{"formula": "CaCuF₄", "sg": "No. 140", "case": "bands: r2scan", "xc": "DFT-r2SCAN", "frontier d-band width [eV]": 0.39, "maximum hopping amplitude t_max of the frontier d bands [eV]": 0.037, "dimensionality of the network of ions linked by large transfer integrals": 2, "frontier d-level spread [eV]": 0.00}
{"formula": "BaRhSi", "sg": "P213", "xc": "r²SCAN+rVV10", "ΔE_f [eV atom⁻¹]": -0.74}
{"formula": "FeO", "sg": "No. 2", "xc": "DFT-r2SCAN", "ΔE_f [eV atom⁻¹]": -1.26, "measured": "FeO (Fm-3m): formation enthalpy = -272 kJ/mol, or -1.41 eV/atom"}
{"formula": "K₃LuSb₂", "sg": "No. 72", "xc": "DFT-HSE06", "calculated bandgap energy [eV]": 1.64}
{"formula": "CsAsTeO₆", "sg": "No. 149", "xc": "DFT-HSE06", "calculated lowest direct bandgap [eV]": 5.08}
{"formula": "Ti₃Ni₃BP₂", "sg": "No. 189", "xc": "DFT-r2SCAN", "G-modulus [GPa]": 119, "elastic modulus [GPa]": 300}
{"formula": "FeCrSiO₅", "sg": "No. 15", "xc": "PBE+U", "volume per atom [A^3/atom]": 11.4}
{"formula": "CaPbF6", "sg": "Cmcm", "xc": "DFT-HSE06", "calculated lowest direct bandgap [eV]": 5.98, "ρ [g/cm³]": 3.39, "E_compound − E_competing phases [meV atom⁻¹]": 33}